First-principles data

gas-phase reaction In(triaz)3 → In(triaz)2 + triaz, triaz: 1,3-diisopropyltriazenido by PBE0-D3(BJ) → In-N distance to the leaving ligand in the reactant 2.260 Å, total Wiberg-Mayer bond order to the leaving ligand 0.89, Bader charge on the leaving ligand in the reactant -0.59 e, electronic dissociation energy to unrelaxed fragments 364 kJ/mol
gas-phase reaction InBr3(NHMe2) → InBr3 + HNMe2 by PBE0-D3(BJ) → In-N distance to the leaving ligand in the reactant 2.281 Å, total Wiberg-Mayer bond order to the leaving ligand 0.39, relaxed force constant of the bond that breaks 105 N/m, Bader charge on the leaving ligand in the reactant 0.16 e, electronic dissociation energy to unrelaxed fragments 161 kJ/mol
the gas-phase reaction InCl3(py) → InCl3 + pyridine, py: pyridine by PBE0-D3(BJ) → In-N distance to the leaving ligand in the reactant 2.254 Å, total Wiberg-Mayer bond order to the leaving ligand 0.40, relaxed force constant of the bond that breaks 112 N/m, Bader charge on the leaving ligand in the reactant 0.15 e, electronic dissociation energy to unrelaxed fragments 161 kJ/mol
the gas-phase reaction InMe2(NCO) → InMe2 + NCO by PBE0-D3(BJ) → In-N distance to the leaving ligand in the reactant 2.075 Å, total Wiberg-Mayer bond order to the leaving ligand 0.68, relaxed force constant of the bond that breaks 197 N/m, Bader charge on the leaving ligand in the reactant -0.72 e, electronic dissociation energy to unrelaxed fragments 428 kJ/mol
gas-phase reaction InH2(NMe2) → InH2 + NMe2 by PBE0-D3(BJ) → In-N distance to the leaving ligand in the reactant 2.019 Å, total Wiberg-Mayer bond order to the leaving ligand 0.99, relaxed force constant of the bond that breaks 294 N/m, Bader charge on the leaving ligand in the reactant -0.53 e, electronic dissociation energy to unrelaxed fragments 272 kJ/mol
the gas-phase reaction In(NEtMe)3 → In(NEtMe)2 + NEtMe by PBE0-D3(BJ) → In-N distance to the leaving ligand in the reactant 2.035 Å, total Wiberg-Mayer bond order to the leaving ligand 0.84, relaxed force constant of the bond that breaks 235 N/m, Bader charge on the leaving ligand in the reactant -0.52 e, electronic dissociation energy to unrelaxed fragments 232 kJ/mol
gas-phase reaction InF3(NH2Me) → InF3 + MeNH2 by PBE0-D3(BJ) → In-N distance to the leaving ligand in the reactant 2.256 Å, total Wiberg-Mayer bond order to the leaving ligand 0.40, relaxed force constant of the bond that breaks 116 N/m, Bader charge on the leaving ligand in the reactant 0.18 e, electronic dissociation energy to unrelaxed fragments 173 kJ/mol